Simulation summary

* a free-standing (110) film of 6 cation layers cut from tetragonal (P42/nmc) ZrO2, indexed on a 3.6 × 3.6 × 5.2 Å cell, bare: one-shot HSE06 on r2SCAN+rVV10 orbitals and geometries (remark: this method missed its lab check; it may have no barrier to the lower form; only metastable; the k-mesh can miss a band edge) ionization energy from the bulk VBM averaged over both surfaces 8.82 eV
* freestanding (001)-oriented monoclinic HfO2 (P21/c) thin film with a thickness of 6 cation layers, with 4 H2O taken up on each face per 26 Å² cell: r2SCAN+rVV10 (remark: the same calculation in HSE06 missed its lab check; some molecules are loosely bound and turn easily; sensitive to the arrangement of H; the k-mesh can miss a band edge) ionization energy from the bulk VBM averaged over both surfaces 6.74 eV